the gas-phase reaction PdCp(allyl) → Pd(allyl) + Cp was studied in PBE0-D3(BJ), where its shortest Pd-C bond length to the leaving ligand in the reactant equals 2.273 angstrom, its longest Pd–C distance to the leaving group in the reactant equals 2.414 angstrom, its total Wiberg-Mayer bond index to the leaving ligand equals 0.74, its QTAIM charge of the leaving ligand in the reactant equals -0.30 e and its unrelaxed electronic dissociation energy equals 350 kJ/mol.